DFT results

crystal & symmetry & case & functional & remark & result \\
\hline
LiAlSn2O6 & R3 & - & MACE-MPA-0 (machine-learned potential) & - & B$_{0}$ 143 GPa \\
Mn2IrPd & C2/m & +1% biaxial strain in the (001) plane & MACE-MPA-0 (machine-learned potential) & - & strain-induced change in total energy 1.888 meV per atom; mean biaxial stress (tension positive) 2.026 GPa \\
Pt$_{3}$NiGe$_{2}$Si$_{2}$ & #6 & - & PBE & - & shortest bond length from Ni to its first coordination sphere 2.428 Å; distance from nickel to the furthest atom in its first coordination sphere 3.041 Å \\
AlB5N4As2 & P3m1 & - & rVV10 & - & ΔH$_{f}$ 0.1 eV/atom \\
spinel FeIn$_{2}$S$_{4}$ & - & +1.2% axial strain in the [001] direction & PBEsol & - & V/N 21 Å^3/atom \\
Sr$_{2}$RuNbO$_{6}$ & #87 & biaxially strained by -0.8% in the (001) plane & MACE-MPA-0 (machine-learned potential) & - & strain-induced change in total energy 1.088 meV per atom; mean biaxial stress (tension positive) -1.715 GPa \\
Sn$_{4}$PtSe$_{10}$ & #164 & +1% axial strain in the [11$\bar{2}$0] direction & vdW-DF-cx & doubtful: the gap is so narrow that the bands may be crossed or inverted & computed minimum direct band gap 0.894 eV \\
In$_{3}$PAs$_{2}$ & #156 & - & PBE & - & unit-cell parameter a 4.311 Å; c lattice constant 10.57 Å; crystallographic density D$_{x}$ 5.128 g/cm3; mean distance to the closest neighbouring atom 2.623 Å; shortest bond length from P to its first coordination sphere 2.581 Å; distance from phosphorus to the furthest atom in its first coordination sphere 2.617 Å \\